DFT results

1. Cs2CuF4 (Cmce), at 300 K: r²SCAN 50% thermal conductivity accumulation frequency at 100 nm grain size 35 cm⁻¹, 90% thermal conductivity accumulation frequency at 100 nm grain size 244 cm⁻¹
2. wurtz-stannite Ag2CdSiS4: r²SCAN maximum phonon frequency 543 cm⁻¹, frequency of the uppermost LO branch as q → 0 542 cm⁻¹, phonon band centre 206 cm⁻¹, Debye temperature from the mean lattice vibrational frequency 395 K, width of the widest forbidden frequency range between phonon bands 89 cm⁻¹, vibrational energy at 0 K 38.3 meV atom⁻¹